Compound & Case & Method & Lu 6s AO contribution to the ionized MO (vertical ionization) [%] & S 3p AO contribution to the ionized MO (vertical ionization) [%] & Lu 5d AO contribution to the ionized MO (vertical ionization) [%] & Proportion of the orbital vacated on vertical ionisation lying outside the occupied shells of the free atoms [%] & √⟨r²⟩ of the orbital emptied upon vertical ionization [angstrom] \\
\hline
gaseous LuS & name: lutetium monosulfide & ωB97M-V//ωB97X-D3(BJ) & 75 & 9 & 5 & 10 & 2.1 \\